Formula & System & Theory & Remark & Result \\
\hline
hydroxylated monoclinic HfO2(-111), with 2.3 terminal OH and 2.3 bridging OH per nm², then modified (OH replaced by F: 3.1 per nm²) & recoil ejection of F from the surface, kick along the outward normal to the F atom, which has 2 F-Hf bonds to the surface and lies 1.11 Å below the highest atom, 1.31 nm² cell at 0 K, one trajectory after a recoil of 8.337 eV & r2SCAN molecular dynamics & the fragment may still share charge with the slab where its flight was stopped & magnetic moment within the F's atomic spheres (at 5.99 fs) 0.00 μB; magnetic moment within the F's atomic spheres (at 12.68 fs) 0.00 μB; magnetic moment within the F's atomic spheres (at 19.1 fs) 0.00 μB; magnetic moment within the F's atomic spheres (at 27.88 fs) 0.00 μB; magnetic moment within the F's atomic spheres (at 36.88 fs) 0.00 μB; magnetic moment within the F's atomic spheres (at 47.38 fs) 0.27 μB \\
gaseous Bi(vinyl)2 & name: divinylbismuth & G0W0@ωB97X-D3(BJ)//ωB97X-D3(BJ) & not checked against measurements & binding energy of occupied level 7 (counted from the highest, with levels of like energy grouped) 13.8 eV; binding energy of occupied level 8 (counted from the highest, with levels of like energy grouped) 13.9 eV; binding energy of occupied level 9 (counted from the highest, with levels of like energy grouped) 15.2 eV; binding energy of occupied level 10 (counted from the highest, with levels of like energy grouped) 15.6 eV; binding energy of occupied level 11 (counted from the highest, with levels of like energy grouped) 17.3 eV; binding energy of occupied level 12 (counted from the highest, with levels of like energy grouped) 17.7 eV \\